{"formula": "pristine Mo(110)", "case": "surface Mo atom (bonded to 10 Mo, and to O of the adsorbate; 0.1 Å above the adsorbate-free surface's top heavy atom; one of 2 alike) beside intact adsorbed tricarbonyl(1,3-cyclohexadiene)ruthenium, surface coverage 0.89 nm⁻²", "xc": "r2SCAN+rVV10", "d_min(Mo–Mo) [Å]": 2.65, "longest Mo–Mo bond length [Å]": 3.24, "bond length between surface Mo and adsorbate O [Å]": 2.28}